First-principles data

Y2Pd2Al (Immm) / r²SCAN / reflectance (450 nm) 38 % / reflectance (550 nm) 57 % / reflectance (633 nm) 65 % / reflectance (650 nm) 66 %
Co₆AlSi (P4/mmm, #123) / r²SCAN / states at the Fermi level 0.41 per eV per atom
MgPd₇As₂ (I4/mmm, #139) / r²SCAN / field gradient Vzz (Mg) -0.09 ×10²¹ V/m² / field gradient's asymmetry (Mg) 0.00 / quadrupole coupling size (Mg) 0.428 MHz / highest NQR line (Mg) 0.128 MHz / field gradient Vzz (As) -1.81 ×10²¹ V/m² / field gradient's asymmetry (As) 0.00
K₂UO₃S (Immm, #71) / r²SCAN / formation energy -2.50 eV per atom
Rb₂NaMg₂H₇ (I4/mmm, #139) / r²SCAN / field gradient Vzz (Rb) 1.66 ×10²¹ V/m² / field gradient's asymmetry (Rb) 0.00 / quadrupole coupling size (Rb) 5.35 MHz / highest NQR line (Rb) 2.67 MHz / field gradient Vzz (Na) 0.00 ×10²¹ V/m² / field gradient Vzz (Mg) -0.89 ×10²¹ V/m²
LaRhGeSi (P2₁/m, #11) / r²SCAN / states at the Fermi level per eV per atom of its element (La 5d) 0.68 / states at the Fermi level per eV per atom of its element (La 4f) 0.12 / states at the Fermi level per eV per atom of its element (Rh 4d) 0.50 / states at the Fermi level per eV per atom of its element (Ge 4s) 0.063 / states at the Fermi level per eV per atom of its element (Ge 4p) 0.22 / states at the Fermi level per eV per atom of its element (Si 3p) 0.33
C4H12Cl2CoN20 (P4nc) / HSE06 / theoretical band gap 4.61 eV
ZrRu₄Zn₂Ge (P4/mmm, #123) / r²SCAN / quadrupole coupling size (Ru) 20.3 MHz / highest NQR line (Ru) 6.01 MHz / field gradient Vzz (Ge) 1.78 ×10²¹ V/m² / field gradient's asymmetry (Ge) 0.00 / quadrupole coupling size (Ge) 8.45 MHz / highest NQR line (Ge) 1.41 MHz
K₃CaIrO₆ (R-3c, #167) / r²SCAN / quadrupole coupling size (Ca) 5.25 MHz / highest NQR line (Ca) 1.12 MHz / field gradient Vzz (O) 6.54 ×10²¹ V/m² / field gradient's asymmetry (O) 0.20 / quadrupole coupling size (O) 4.05 MHz / highest NQR line (O) 1.20 MHz
SrBi2F8 (C2/m) / r²SCAN / theoretical band gap 4.96 eV
MnPdVSe₄ (Cm, #8) / r²SCAN / density 6.17 g/cm³
Ca₂Au₇Zn₁₂ (P-6, #174) / r²SCAN / mean Bader charge (Ca) 1.46 e / mean Bader charge (Au) -1.02 e / mean Bader charge (Zn) 0.35 e
La₂ScPd₃Sn₄ (P-4m2, #115) / r²SCAN / states at the Fermi level per eV per atom of its element (La 5d) 0.42 / states at the Fermi level per eV per atom of its element (La 4f) 0.075 / states at the Fermi level per eV per atom of its element (Sc 3d) 0.64 / states at the Fermi level per eV per atom of its element (Pd 4d) 0.22 / states at the Fermi level per eV per atom of its element (Sn 5s) 0.041 / states at the Fermi level per eV per atom of its element (Sn 5p) 0.34
BaOsO₃ (Pm-3m, #221) / r²SCAN / bulk modulus 196 GPa
VNiAl (Cmcm, #63) / r²SCAN / log moment slope with log volume 5.41 / hydrostatic bulk modulus 156 GPa
K3CeBi2S6 (C2/m) / HSE06 / theoretical band gap 3.00 eV
SrSbF₇ (P-1, #2) / r²SCAN / distance to the next valence band 0.03 eV
TiV₃Ge₂C₂ (P3m1, #156) / r²SCAN / plasma frequency 3.70 eV / rms Fermi velocity 3.76 ×10⁵ m/s / resistivity times mean free path 15.1 ×10⁻¹⁶ Ω m² / lowest plasma frequency 2.59 eV / highest plasma frequency 4.14 eV / resistivity times mean free path along best axis 12.0 ×10⁻¹⁶ Ω m²
Tl₂MgVF₆ (Fm-3m, #225) / r2SCAN+U / magnetisation 0.25 T
NaPaPuS₄ (Imma, #74) / r2SCAN+rVV10 / electrons per atom (filled shells, Pa 6d) 2.3 / electrons per atom (filled shells, Pa 5f) 1.8 / band centre from the valence band top (filled shells, Pa 5f) -1.36 eV / electrons per atom (filled shells, Pu 6d) 1.9 / electrons per atom (filled shells, Pu 5f) 5.3 / band centre from the valence band top (filled shells, Pu 5f) -1.29 eV
mullite-type Al₈O₅(BO₄)(BO₃)₃ / r2SCAN + SOC / valence spin splitting 0.00 meV / valence spin splitting coefficient α 0.00 eV Å / conduction spin splitting 0.00 meV / conduction spin splitting coefficient α 0.00 eV Å
MgZn4Te5 (P3m1) / r2SCAN+rVV10 / electrons per atom (filled shells, Zn 3d) 10 / band centre from the valence band top (filled shells, Zn 3d) -6.87 eV / electrons per atom (filled shells, Te 5s) 1.9 / band centre from the valence band top (filled shells, Te 5s) -11.03 eV / electrons per atom (filled shells, Te 5p) 5.1 / band centre from the valence band top (filled shells, Te 5p) -2.32 eV
Sc₂Fe₃Ru (P6₃/mmc, #194) / r2SCAN + SOC / spin magnetisation 0.80 T
CaScBO4 (P21/m) / r2SCAN shifted to the HSE06 gap / refractive index at 589 nm (along b) 1.85 / refractive index at 589 nm (at 52° from a) 1.88 / refractive index at 589 nm (at 34° from c) 1.91